DFT results

crystal  symmetry  system  method  result
Sn4Ge3PbSi2  R3m  -  vdW-DF3-opt1  DOS within ~0.4 eV of E$_{F}$ 0.143 states/eV per atom
Ir5Ni  P4/mmm  -  vdW-DF2  DOS within ~0.4 eV of E$_{F}$ 1.100 states/eV per atom
GaAl2NP2  Cm  -  MGGAC  orientationally averaged effective hole mass (harmonic average) 0.498 m_0
copper aluminum telluride (CuAlTe$_{2}$)  R3m, no. 160  +4.5% strain applied along the [1$\bar{1}$00] axis  DFT (PBEsol)  DOS within ~0.2 eV of E$_{F}$ 0.118 states/eV per atom; strain energy 9.415 meV per atom; uniaxial stress (+ tensile, − compressive) 2.635 GPa
indium gold bismuth antimonide (In$_{4}$Au$_{4}$BiSb$_{3}$)  P$\bar{4}$3m, no. 215  lattice fixed to that of In$_{4}$Ni$_{4}$BiSb$_{3}$  DFT (PBEsol)  DOS within ~0.4 eV of E$_{F}$ 0.443 states/eV per atom
LuGaO3  R-3c  -  r2SCAN meta-GGA  V/N 10.7 A^3/atom
hexagonal diamond Si  P6$_{3}$/mmc, no. 194  ε$_{biax}$ = +0.75% in the (0001) plane  rMS-RPBEl  strain energy 1.649 meV per atom; average in-plane normal stress (+ tensile, − compressive) 1.722 GPa
ordered Ge$_{0.25}$Si$_{0.75}$  P$\bar{6}$m2, no. 187  -  DFT-LDA  V/N 20.2 A^3/atom
intermetallic LaRhIn$_{5}$  P4/mmm, no. 123  -  r2SCAN meta-GGA  room-temperature resistivity 14.0 μΩ cm
manganese nickel palladium oxide (MnNiPdO$_{6}$)  P312, no. 149  -  PBEsol+DMFT  largest paramagnetic-state d-shell local moment at long times 2.899 μB; largest instantaneous d-shell magnetic moment 3.112 μB
Al4Sb3Se  Pmm2  on the lattice of Sc4Sb3Se  HSE06 hybrid DFT  DOS within ~0.2 eV of E$_{F}$ 0.313 states/eV per atom
TaNbCTe$_{2}$  C2/m, no. 12  -  DFT-LDA  DOS within ~0.2 eV of E$_{F}$ 0.228 states/eV per atom